Simulation summary

LDA on PBEsol geometries gives amorphous ScSi (melt-quenched) (remark: a learned potential made the glass) a density of states at the Fermi level of 0.68 states/(eV atom) and an energy above the Cmcm crystal of 0.274 eV/atom.

ωB97M-V/SMD//B3LYP-D4 predicts that aqueous Si-O scission with F⁻ as the etching species (Si(OSiH₃)₂Cl-OSiH₃ cluster for SiO₂) (3 added explicit waters, c(etchant) = 1 mol/L, along the associative path) (remark: this method missed its lab check; a lower path may exist) has a Gibbs energy barrier at 25 °C (largest rise from the reactants or any minimum reached first) of 91.5 kJ/mol, a log10 of the Eyring rate per bond in s⁻¹ (25 °C, 1 mol/L of etchant) of -3.2 and a log10 of the second-order Eyring rate constant per bond in L mol⁻¹ s⁻¹ (25 °C, dilute limit) of -2.8.